DFT results

With optB86b-vdW on r²SCAN geometries, we obtain for Ge migration by the vacancy mechanism in MoN (space group Pnma) (on Mo's site, paired with a vacancy of Mo, axes b < c < a) (remark: not checked against measurements; the perfect host can distort, which makes this less sure; a structure wasn't relaxed in its final electronic state; activation energies built on it missed their lab check) a migration barrier (along [010]) of 2.90 eV, a upper bound on the migration barrier (in all three dimensions) of 3.43 eV and a top of the highest hop in which the guest moves (above the lowest guest-vacancy pair) of 2.90 eV.
With optB86b-vdW on r²SCAN geometries, we obtain for vacancy-mediated W diffusion in orthorhombic TiSi2 (space group Cmcm) (on the Ti site, paired with a V_Ti, axes a < c < b) (remark: not checked against measurements; an upper bound; activation energies built on it missed their lab check) a migration barrier (along [100]) of 5.28 eV, a upper bound on the migration barrier (within the (010) plane) of 5.38 eV, a upper bound on the migration barrier (in all three dimensions) of 6.80 eV and a top of the highest hop in which the guest moves (above the lowest guest-vacancy pair) of 4.27 eV.